crystal, symmetry, case, method, remark, formation energy [eV per atom]
CdSbSnCl, "Pmmn, #59", -, PET-OMAD-S (machine-learned potential), -, -0.3
LaKO2, P63/mmc, -, SevenNet-0 (machine-learned potential), -, -2.5
LaY2GaO6, P3m1, -, PBE, -, -2.9
MoW₂NbSe₈, "P3m1, #156", -, PBE+D3(BJ), -, -0.7
NiPtRu₂Si₈, "R3m, #160", -, PBE, -, -0.3
Sn₂GeTe₄Se₂, -, free-standing 2D crystal, PBEsol, -, -0.1
W3RuN4, P3m1, -, rSCAN, doubtful: it includes the strain energy of another functional's geometry, 0.0
ordered InTe₀.₅S₀.₅, "Fmmm, #69", -, PW91, doubtful: it includes the strain energy of another functional's geometry, -0.4